First-principles data

At the HSE06 level, Mg4Ag3AuSb4 (I-4c2, no. 120) shows a computed least direct gap of 0.37 eV.